Calculated properties

formula & case & functional & remark & result \\
\hline
vitreous Hf$_{2}$Si$_{2}$O$_{5}$N$_{2}$ & reaction Hf-O + HCl → Hf-Cl + H-O of one molecule with one Hf-O bond, at one 2.22 Å bond picked as typical, with the attacked Hf bonded to 4 O and 2 N, and the leaving O to 1 Si and 2 Hf at angles of 93° and 135° to the bond & rev-vdW-DF2 on r2SCAN+rVV10 geometries & the same calculation in r2SCAN+rVV10 missed its lab check on reaction energies; a learned potential made the glass; other bonds change too; the search is unsure in glasses with a metal; the molecule splits at another bond first & overall reaction energy from the free gas molecule and guest-free glass to the product (negative if downhill) 0.05 eV \\
formation of NH$_{2}$NH* and H* from N$_{2}$H$_{4}$* on the Rh(111) slab with EtCp preadsorbed at a surface density of 1.9 nm⁻² & 1.57 nm² cell & rev-vdW-DF2 & not checked against measurements & energy change of the surface reaction, each species adsorbed on its own -0.30 eV \\
AlH(CH$_{3}$)$_{2}$Cl(ads) → Al(CH$_{3}$)$_{2}$Cl(ads) + H(ads) on Al-terminated NiAl(100) & - & optB88-vdW//rev-vdW-DF2 & this method puts whole depositions too far uphill; a bond is so stretched that an adsorbate may be little more than its pieces & energy change of the surface reaction, each species adsorbed on its own -0.11 eV \\
pristine InAs(110) surface & etch step SF4(g) → 2 F (each on 1 In) + SF2 (on 1 As) (SF4 breaking its S-F bond), 1.57 nm² cell & r2SCAN+rVV10 & not checked against measurements & reaction energy referenced to the separated reactants -1.43 eV \\